Simulation summary

LDA gives MgPb$_4$Te$_2$S$_2$Se [C2/m, monoclinic] (remark: doubtful: the cell and its end members may not have kept one structure) an excess enthalpy over a mechanical mixture of C2/m MgPb$_4$S$_4$Se and C2/m MgPb$_4$Te$_4$Se of 29.79 meV per atom.